First-principles data

compound & symmetry & functional & alloy formation enthalpy from the C2/m parent compounds BaAg$_2$HfO$_4$ and BaAg$_2$ZrO$_4$ [meV/atom] \\
\hline
Ba2Ag4HfZrO8 & P-1 & PBEsol & -0.161 \\